Crystal & Case & Functional & Remark & Breaking Rh-O bond distance at the TS [Å] & Forming O-H bond distance at the TS [Å] & Absolute value of the transition-state imaginary frequency, frozen slab [cm^-1] & Bader charge on the adsorbate in the transition state (net) [e] & Change in forward activation energy on including zero-point energy [eV] \\
\hline
reaction Rh(C2H4)2(acac)* + H* → Rh(C2H4)2* + Hacac* on Rh(100) & Hacac: acetylacetone (enol), acac: acetylacetonate & rev-vdW-DF2 & the saddle is only one stage's, and another may be higher; DFT didn't follow the whole path & 3.21 & 0.99 & 64 & -0.32 & 0.06 \\